Simulation summary

## elementary step AlHF2* + * → AlHF* + F* on W(110)
RPBE//rev-vdW-DF2 results
activation energy (Ea) relative to the adsorbed reactant state: 0.51 eV
apparent activation energy relative to the gas-phase reactant: -1.44 eV

## IGZO (InGaZnO4) (P2/m, No. 10), Cr substitutional on Ga (Cr_Ga), spin-1 center with charge +1 and pseudo-Cs symmetry, Ga/Zn row-ordered model
r²SCAN on HSE06 geometries results
net unpaired spin on all chromium atoms combined: 1.90 electrons
net unpaired spin on all gallium atoms combined: 0.01 electrons
net unpaired spin on all indium atoms combined: 0.01 electrons
net unpaired spin on all oxygen atoms combined: 0.08 electrons
net unpaired spin on all zinc atoms combined: 0.00 electrons

## a-InGaZnO (In:Ga:Zn = 1:1:2), Ga atom (with a share of the trapped electrons; neighbours O at 1.83, 1.92 and 1.92 Å; nearest metal Zn at 2.57 Å; 4.31 Å from the defect) at interstitial H (charge -1; as a hydroxyl; nearest metals Zn at 2.4 Å, Zn at 2.5 Å, In at 2.7 Å, Zn at 2.8 Å and Zn at 3.3 Å)
r²SCAN results
remark: such values missed their lab check; a learned potential made the glass; metals trap two of the electrons, and in HSE06 such forms are almost never as stable as charge +1; includes a lasting rearrangement of the glass
⁷¹Ga NMR quadrupolar coupling parameter C_Q: 23.3 MHz
quadrupolar asymmetry parameter ηQ: 0.62

## silicon (Si), H interstitial defect complexed with Pt at a substitutional site (H_i–Pt_Si), μ_tot(q = 0) = 1 μB, μ_tot(q = -1) = 0 μB
DD-r²SCAN results
remark: the spin is unsure; such values missed their lab check
energy released on relaxing charge state 0 from the equilibrium geometry of charge state -1 to its own: 0.14 eV
mean number of phonons emitted (Huang–Rhys factor) on relaxing in charge state 0 from the charge -1 geometry: 9.2
effective phonon frequency ħΩ for charge state 0 in the 0/-1 configuration coordinate diagram: 15 meV
energy released on relaxing charge state -1 from the equilibrium geometry of charge state 0 to its own: 0.13 eV
mean number of phonons emitted (Huang–Rhys factor) on relaxing in charge state -1 from the charge 0 geometry: 7.4
effective phonon frequency ħΩ for charge state -1 in the 0/-1 configuration coordinate diagram: 18 meV

## clean (001) face of TiSi2 in the C54 structure, surface Ti atom (bonded to 8 Si, and to Cl of the adsorbate; 0.1 Å above the adsorbate-free surface's top heavy atom) beside reacted SiMe3Cl (split into C3H9Si (on Si and Ti) and Cl (on Ti)), adsorption density 0.64 nm⁻²
PBEsol ΔSCF on r²SCAN+rVV10 geometries results
remark: its lab check passed, but had no case like this; the thin slab distorts; the surface is metastable, as it has a lower form; its calibration, in a metal, may not carry over; other products may be lower
Ti 2p3/2 XPS peak position on a Fermi-referenced binding-energy scale calibrated with one measured line: 454.23 eV

## (0001) surface of 4H-polytype SiC after Cl displaces 1.0 OH per nm² from an adlayer of one OH on each top Si, reaction OH(surface) + HCl(g) → Cl(surface) + H2O(g), A = 0.98 nm² per surface cell
HSE06//r²SCAN+rVV10 results
remark: r2SCAN+rVV10 missed its lab check on metals; on the hexagonally stacked one of this polytype's two terraces; the starting surface has a lower form
mean ΔE_rxn from zero up to this coverage: 0.43 eV

## amorphous In-Ga oxide (In:Ga = 3:1), O atom (neighbours In at 2.04 Å (which has 4 O), In at 2.07 Å (5 O), In at 2.07 Å (5 O); 2.55 Å from the defect) at an O vacancy holding one H (charge +1; as H on metal; the missing O was bonded to 2 In and 1 Ga; nearest metals Ga at 1.8 Å, In at 2.6 Å, In at 2.6 Å, Ga at 2.9 Å and In at 3.6 Å)
LAK on r²SCAN geometries results
remark: such values missed their lab check; a learned potential made the glass
¹⁷O QCC (C_Q): 6.37 MHz
quadrupolar asymmetry parameter ηQ: 0.40

## (10-10) face of AlN with all outermost Al singly NH2-terminated and all outermost N singly H-terminated, reaction N-AlMe2* + NH2 → N-AlMe(CH2)* + NH3 (hydrogen abstraction by a radical; following N-H* + AlMe3 → N-AlMe2* + CH4; the grafted Al is bonded to one N and one NH2 of the surface), lateral cell size 0.93 nm²
r²SCAN+rVV10 results
remark: not checked against measurements
reaction energy after byproduct desorption, relative to the separated reactants: -0.50 eV
reaction energy from isolated reactants to adsorbed products (before desorption): -0.71 eV
volatile by-product desorption energy: 0.21 eV

## unmodified (-111) face of monoclinic-phase HfO2, reaction Hf(OiPr)2* + iPrOH(g) → Hf(OiPr)3* + H* (on O) at a top Hf atom (originally bonded to 6 O), A = 1.31 nm² per surface cell
ωB97M-V//r²SCAN+rVV10 results
remark: not checked against measurements; a state may be metastable; crowded by its periodic images
ligand uptake energy (negative = exothermic): -0.58 eV

## layered hexagonal (held flat) AlN with Y on 8.33% of the cation sites, with the dopants filling whole columns along c, stress-free, Al44Y4N48 cell
r²SCAN+rVV10 results
remark: not checked against measurements
a lattice parameter: 3.330 angstrom
cell parameter c: 4.314 angstrom

## C6H6* → c-[CCHCHCHCHCH]* + H* step on the Ir(211) slab
rev-vdW-DF2 results
C–H distance in the transition state, breaking bond: 1.49 angstrom
modulus of the imaginary harmonic frequency of the transition structure on a rigid slab: 800 cm-1
net charge on the adsorbate at the saddle point (Bader partitioning): -0.18 e
zero-point energy contribution to the forward activation barrier: -0.19 eV

## F⁻ attack on SiH2(OSiH3)–OSiH3 (molecular model of hydrogen silsesquioxane) in water with cleavage of the Si–O bond, with 3 extra explicit water molecules and 1 M etchant, via an associative route
LC-ωPBE-D3(BJ)/SMD//B3LYP-D4 results
remark: this method missed its lab check; rough, as its top isn't a saddle
activation free energy at 25 °C (largest rise from the reactants or any earlier minimum): 119.3 kJ/mol
log10 of the pseudo-first-order Eyring rate constant per bond in s⁻¹ at 25 °C and 1 mol/L etchant: -8.1

## TS1 for Nb-O cleavage of NbO(OH)2-ONbO(OH)2 (Nb2O5 cluster model) by HF + H3O⁺ in aqueous solution, 3 further explicit waters, etchant at 1 mol/L, its parts already together, a path on which the metal first binds the new group; at this point: Nb-F forms and H transfer
ωB97M-V/SMD//B3LYP-D4 results
Wiberg bond order (WBO) of the niobium–oxygen bond to the leaving group: 0.46
intrinsic atomic orbital partial charge on the central niobium atom: 1.86 e
leaving O atom charge (IAO): -0.78 e
Nb-F Wiberg bond order (forming bond): 0.15

## MeOH adsorbed on hydroxylated α-Al2O3(0001), with 15.3 bridging OH per nm², not dissociated, surface concentration 0.73E14 cm-2
rev-vdW-DF2//r²SCAN+rVV10 results
remark: not checked against measurements
adsorption energy, defined as E(adsorbate/surface) − E(surface) − E(free adsorbate): -0.68 eV

## free-standing (100) slab of polar orthorhombic (Pca21) ZrO2 with 6 cation layers, polar axis c, 1×2 cell, bare, doped with 1 Al for Zr and 1 interstitial H per 51 Å² cell, dopants in the outermost cation layer
r²SCAN on r²SCAN+rVV10 geometries results
remark: not checked against measurements; the doped film is only metastable
reaction energy for Al doping that consumes corundum and H2O and yields monoclinic ZrO2: -1.014 eV per Al
change in vacuum-level discontinuity on dopant incorporation (surface near the dopants minus remote surface): 0.00 eV

## H interstitial in amorphous In-Zn-O (In:Zn = 5:1), N = 174 atoms, sample 6
HISS + transition-state theory with r²SCAN prefactors results
remark: a learned potential made the glass; the activation energy is too high, to judge by measurements; the highest saddle's energy is only estimated
Ea(D) of the defect (q = +1, 100–400 °C): 1.29 eV
log10 of the pre-exponential factor of the diffusion coefficient in cm²/s, q = +1, from 100 to 400 °C: -1.1